First-principles data

[rev-vdW-DF2] reaction Mo(CH2CHCH2)(Cp)* → Mo(Cp)* + CH2CHCH2* on Mo(321) (remark: this method puts whole depositions too far uphill): surface reaction energy ΔE, each adsorbate in its own cell = -0.09 eV
[r²SCAN] InGaZnO4 in the amorphous phase, O atom (bonded to 1 In and 2 Ga; 2.81 Å from the defect) at an O vacancy holding one H (charge -1; as H on metal; the missing O was bonded to 2 In and 1 Ga; nearest metals In at 1.9 Å, In at 2.5 Å, Ga at 3.1 Å, Ga at 3.7 Å and Ga at 3.8 Å) (remark: such values missed their lab check; a learned potential made the glass; it may ionize in a larger cell; metals trap two of the electrons, and in HSE06 such forms are almost never as stable as charge +1; the sign means little, as η is near 1): ¹⁷O NMR quadrupolar coupling parameter C_Q = 3.52 MHz, asymmetry parameter η of the electric field gradient tensor = 0.92
[rev-vdW-DF2//r2SCAN+rVV10] hydroxylated monoclinic ZrO2(-111) with 4.5 bridging OH per nm² and atomic S adsorbed, surface concentration 0.75E14 cm-2 (remark: not checked against measurements): adsorption energy E_ads (negative = exothermic) = -2.42 eV
[r2SCAN+rVV10] Si0.5Ge0.5(100), with OH on each dimer's Si and H on its Ge, on alternate sides of the row, band of the Si-O stretch of OH bonded to Si (mixed with the bend of OH bonded to Si; motion of the slab's own bonds; the lower in wavenumber of 2 such; 4 modes per cell), 1.2 nm² cell (remark: one random arrangement of the alloy): position of the band's lowest-lying mode in the harmonic approximation = 792 cm-1, upper end of the band's harmonic frequency range = 818 cm-1, harmonic frequency (E ⊥ surface) = 817 cm-1, harmonic wavenumber ν̃ probed by an in-plane electric field = 803 cm-1
[r2SCAN+rVV10] atomic H adsorbed on Ge(110), with one H on each top Ge atom, surface concentration 0.74E14 cm-2 (remark: at best metastable, as a reacted form is lower in r2SCAN+rVV10; a bond of the surface opens): sum of the net atomic Bader charges over the adsorbate = -0.32 e, adsorption-induced change in vacuum level, ΔE_vac = 0.05 eV, absolute Hirshfeld spin moment of the adsorbate = 0.02 μB
[r2SCAN on r2SCAN+rVV10 geometries] α-cristobalite SiO2(101) with 4.9 single silanols per nm², O atom (in C5MoO5; bonded to C) of the adsorbed product of the step Mo(CO)6 → Mo(CO)5* + CO, coverage 0.61 per nm² (remark: the product may have lower forms): Bader atomic charge q(O) in the electronic ground state = -1.16 e, QTAIM charge of O in the presence of the core hole, including the hole's charge = -0.68 e, increase in the adsorbate's Bader electron population with the core hole (an overestimate of the charge transfer) = 0.08
[r2SCAN+rVV10] Si(100)-(2×1) fully terminated by H–Si–Si–OH dimers, all oriented the same way along the row, reaction O-H* + ZrCl4 → O-ZrCl3* + HCl (first ligand exchange), 1.18 nm² surface cell (remark: so low a frequency is only rough): lower bound on the imaginary barrier frequency ω‡ = 129 cm-1
[CCSD(T) with measured sublimation enthalpies and rev-vdW-DF2's formation energy of the solid] reaction NbCp(CO)4(g) + 16/3 SiH2Cl2(g) → NbSi2(s) + 10/3 SiHCl3(g) + 5/3 CH3CCH(g) + 4 CO(g) + 5/2 H2(g) + 2/3 HCl(g): reaction enthalpy ΔH at T = 298 K = 2.41 eV
[rev-vdW-DF2] fragmentation of adsorbed SiICH2CHCH2 into CH2CHCH2 and SiI adspecies on Si-terminated CoSi2(111) (remark: this method missed its lab check): barrier height from the adsorbed reactant to the transition state = 1.18 eV
[ωB97M-V//r2SCAN+rVV10] Cl-covered monoclinic HfO2(-111), 9.2 Cl atoms/nm², reaction Hf(NMe3)* + 4 Cl* → Hf vacancy + HfCl4(NMe3)(g) at a top Hf atom (originally bonded to 4 O and 3 Cl), surface unit cell of 1.31 nm² (remark: not checked against measurements; includes the strain of a crowded layer; may include a rearrangement of the surface): desorption energy of the volatile etch product = 1.97 eV
[r²SCAN] amorphous In-Ga-Zn oxide (In:Ga:Zn = 10:1:1), O atom (bonded to 3 In; 3.99 Å from the defect) at interstitial H (charge -1; as a hydroxyl; nearest metals In at 2.5 Å, In at 2.6 Å, In at 2.8 Å, In at 2.8 Å and Zn at 3.4 Å) (remark: such values missed their lab check; a learned potential made the glass; it may ionize in a larger cell; metals trap two of the electrons, and in HSE06 such forms are almost never as stable as charge +1): ¹⁷O NMR quadrupolar coupling parameter C_Q = 3.60 MHz, asymmetry parameter η of the electric field gradient tensor = 0.25
[HSE06-D3(BJ)//r2SCAN+rVV10] SiC (4H polytype, (0001) face, H-covered), neutral N atom on Si's site, 0.98 nm² surface cell (remark: includes a rearrangement of the surface; its k-points omit Γ, so the gap may be too wide; the dopant has lost some of that site's bonds): calculated gap of the thin slab with its surface states (with N in the top atomic layer) = 2.02 eV, highest occupied level of the slab (with N in the top atomic layer, relative to vacuum) = -5.31 eV, lowest unoccupied level of the slab (with N in the top atomic layer, relative to vacuum) = -3.30 eV, calculated gap of the thin slab with its surface states (with N in the third atomic layer) = 1.72 eV, highest occupied level of the slab (with N in the third atomic layer, relative to vacuum) = -5.38 eV, lowest unoccupied level of the slab (with N in the third atomic layer, relative to vacuum) = -3.66 eV
[HISS] near-interfacial V_O defect with one H atom added, a-SiO2 on a-InGaZnO4, model #2, a-SiO2 side of interface 1, d = 5.7 Å (remark: one site in one model; shallow levels aren't counted; the passivant doesn't stay bonded at the defect; its depth differs with its charge): energetically favored charge state with the Fermi level at the top of the valence band of amorphous InGaZnO4 = 3 e, defect charge state with the Fermi level at the conduction band edge of amorphous InGaZnO4 = 1 e
[r2SCAN+rVV10] defect pyrochlore PbHfO3, stress-free, space group Ima2 (remark: not checked against measurements; the defect-pyrochlore cell's phonons weren't tested): average bond length at the Pb sites = 2.295 Å, effective coordination number of Pb = 3, average bond length at the Hf sites = 2.078 Å, effective coordination number of Hf = 5.9
[DD-RSH-CAM] rutile tin dioxide, Mn_{i} center (remark: a lower state may be missing; less sure for a partly filled d or f shell; a charge may not be stable; the host's gap may be too wide; this method missed its lab check): trap level Et − Ev (4+/3+) = 0.77 eV, trap depth Ec − Et (4+/3+) = 3.38 eV
[r2SCAN on r2SCAN+rVV10 geometries] Si30C10O55H30 model of organosilicate glass (SiCOH) with a methyl-to-silicon ratio of 1:3, reaction Si-CH3 + HCl → Si-Cl + CH4 of one molecule with one Si-CH3 bond, lowest obtained in a survey of bonds of the same type (remark: barely checked against measurements; the glass is a bond-switching model; probably about 0.2 eV too low, to judge by coupled cluster on molecules): reaction barrier measured from the free molecule and the empty glass = 1.70 eV
[r2SCAN + harmonic transition-state theory] an N vacancy near the interface of Al2O3 on Al0.25Ga0.75N(0001), 1.5 Å into the Al0.25Ga0.75N from interface 1, the Ga face, (0001), of Al0.25Ga0.75N against Al2O3, total charge +1, reaction: the N vacancy + H2 → 2 H on its cations (remark: one path at one site in one model; the H2 is bound to the site; only H's modes are counted, with one too many at the saddle; no tunnelling; not checked against measurements): deuterium kinetic isotope effect (kH/kD) for the backward reaction at 125 °C = 0.7, deuterium kinetic isotope effect (kH/kD) for the backward reaction at 400 °C = 0.8
[ωB97M-V/SMD//B3LYP-D4 with no outer waters] aqueous-phase [Hf(C3H2O4)2(H2O)3], distorted pentagonal bipyramidal, singlet, ligand bound by 4 carboxyl O; ligand, in any protonation state: malonate: WBI_min(Hf–O_carboxyl) = 0.53, greatest Wiberg BO of any Hf–O(carboxy) bond = 0.64, lowest Hf–H2O bond order (Wiberg) = 0.37, Hf–H₂O Wiberg bond order (highest value) = 0.38
[r2SCAN+rVV10] tetragonal P42/nmc HfO2 co-doped with Sc on 12.5% of cation sites and F on 6.25% of anion sites, 0 GPa, Hf28Sc4O60F4 quasirandom supercell, single configuration (remark: not checked against measurements; the tetragonal cell is distorted, and is tetragonal only on average): average high-frequency dielectric constant ε∞ = 4.58
[a collision-limit estimate on PBE0-D3(BJ)] gas-phase reaction SbH2 → SbH + H (remark: not checked against measurements): log10 of an upper bound on the high-pressure rate constant in s⁻¹ at 200 °C = -12.6, log10 of an upper bound on the high-pressure rate constant in s⁻¹ at 300 °C = -7.7, log10 of an upper bound on the high-pressure rate constant in s⁻¹ at 400 °C = -4.2
[transition-state theory on r2SCAN+rVV10 (no better than guessing on published processes)] Cu2O(100) (native Cu oxide model, 5.6 bridging OH/nm²) vs. a-SiO2 (4.1 OH/nm²), initial uptake of tricarbonyl(trimethylenemethane)ruthenium after the inhibitor butanethiol (100 Pa; a full layer wherever it stays), gas-phase precursor at a pressure of 10 Pa (remark: this method missed its lab check on sticking probabilities; first steps on ideal surfaces, not a film's selectivity; one patch of a glass that a learned potential made; the limits are for a further step that takes 1 s or no time; the reference surface relaxed to a lower form; the slab has a lower form; this approach missed its lab check on selectivity; uptake on oxidised Cu may be too low): lower end of the estimated range of log10 of the oxidised Cu versus SiO2 uptake-rate ratio at 250 °C = -52.3, lower end of the estimated range of log10 of the oxidised Cu versus SiO2 uptake-rate ratio at 350 °C = -43.7, upper bound of the log10 uptake-rate ratio of oxidised Cu to SiO2 at 250 °C = -50.8, upper bound of the log10 uptake-rate ratio of oxidised Cu to SiO2 at 350 °C = -40.5
[HSE06-D3(BJ)//r2SCAN+rVV10] Cu2O(100) with bridging OH at an areal density of 5.6/nm², standing in for copper's native oxide, reaction O-H* + MoCl5 → O-MoCl4* + HCl at a full inhibitor layer of butylphosphonic acid (bound by BuPO3H2 + OH* → PC4H10O3* + H2O; 5.6 per nm²), less one molecule per cell,, 1.43 nm² surface unit cell (remark: not checked against measurements; a surface atom is drawn up, over an unknown barrier; the reference layer relaxed to a lower form): overall reaction energy, separated reactants to separated products = 0.81 eV
[r2SCAN+rVV10] porous OSG (SiCOH) network of composition Si27C18O45H54 with three Si atoms for every two methyl groups, one Ne atom, most stable location in one simulation box, center-to-nearest-atom distance in undisturbed glass: 2.82 Å, shortest contact: Ne···H 2.83 Å (remark: not checked against measurements; the glass is a bond-switching model): incorporation energy E_inc (free-gas reference, negative means bound) = -0.14 eV, E_sol(with ZPE) − E_sol(without ZPE) = 0.01 eV
[ωB97M-V/C-PCM//B3LYP-D4] the aqueous cleavage of the Zr-N bond of Zr(OH)3-NHZr(OH)3 (a cluster model of the oxidised surface of a nitride of Zr) by OH⁻, 3 further explicit waters, etchant at 1 mol/L, hydrolysis (remark: this method missed its lab check; includes the metal's uptake of water; the metal may hold too few waters; forms with a further bridge, which can be much lower, were left out): Gibbs free energy of association of the separated reactants into the reactant complex at 25 °C = -219.6 kJ/mol, ΔG(separated reactants → product complex) at 25 °C = -232.8 kJ/mol
[r2SCAN+rVV10//rev-vdW-DF2] CH2C on the Al/Ir-terminated (110) surface of IrAl (remark: the same calculation in rev-vdW-DF2 missed its lab check): formation energy relative to CH4(g) and H2(g) = 2.52 eV
[RPBE] interstitial H at the coincidence interface of tetragonal MoSi2(110) with N-terminated TiN(111), 1 solute per 0.71 nm², 4:9 surface unit cell match, twist angle 0.1°, TiN strain 0.9% and 0.6% (remark: the same calculation in r2SCAN missed its lab check; an idealized interface, with no sites tried inside the TiN; the fracture surfaces are metastable): Rice-Wang change in cleavage work per impurity atom (negative when embrittling), impurity left on the TiN side of the cleaved interface = -1.10 eV
[CCSD(T)//ωB97X-D3(BJ)] gaseous VI2, name: vanadium diiodide (remark: not checked against measurements; a large triples correction): vertical IE = 8.85 eV
[harmonic transition-state theory on r2SCAN+rVV10//rev-vdW-DF2] loss of a C atom from CCC* to the Rh(111) surface, leaving C2* + C* (remark: the same calculation in rev-vdW-DF2 missed its lab check on barriers; the barrier may be too low, as DFT didn't follow the whole path; the slab's lower magnetic state isn't used): lg(k_fwd/s⁻¹) at 200 °C = 1.1, lg(k_fwd/s⁻¹) at 300 °C = 3.2, lg(k_fwd/s⁻¹) at 400 °C = 4.7, log10 of the backward rate constant in site⁻¹ s⁻¹ at 300 °C and unit coverages = -0.1
[HSE06] beta-Si3N4 [P63/m], Si on N's site, charge +2, spin 1/2, on the N site with 3 Si at a mean 1.73 Å, about C1 symmetry, nucleus: Si with 1 N at 1.88 Å and 3 Si at 2.21 to 2.33 Å, part of the defect and with the most spin: site spin magnetisation (Voronoi-cell integration) = 0.330 electrons, integrated s spin density inside the atomic PAW sphere = 0.001 electrons, atomic p spin population ρp (PAW sphere) = 0.170 electrons, integrated d spin density inside the atomic PAW sphere = 0.012 electrons
[r2SCAN-D4//rev-vdW-DF2] Al2(NiPr2)2H4 sublimation to AlC6H16N vapor (per 1/2 mol of Al2(NiPr2)2H4), molecular solid, C2/c, 2 f.u. per primitive cell (remark: the same calculation in rev-vdW-DF2 missed its lab check on differences between like compounds): electronic sublimation energy (no vibrational corrections) = 151.6 kJ/mol, subl. enthalpy (298 K) = 144.7 kJ/mol
[rev-vdW-DF2] NH2 adsorbed at the bare (110) facet of NiAl, molecular adsorbate, areal density 1.08 nm⁻²: shortest adsorbate–surface N–Al distance = 1.92 Å
[HSE06 on r2SCAN geometries] amorphous Ga2O3, Ga atom (neighbours O at 1.81, 1.85, 1.87 and 1.96 Å; nearest metal Ga at 2.80 Å; 4.53 Å from the defect) at an O vacancy (charge +1; the missing O was bonded to 3 Ga; nearest metals Ga at 1.7 Å, Ga at 2.3 Å, Ga at 3.1 Å, Ga at 3.3 Å and Ga at 3.6 Å) (remark: a learned potential made the glass; this form is never the stable one in HSE06): local s spin magnetization inside the PAW sphere = 0.002 electrons, p-electron spin moment of the atom within its PAW sphere = 0.004 electrons, d contribution to the atomic spin moment inside the PAW sphere = 0.001 electrons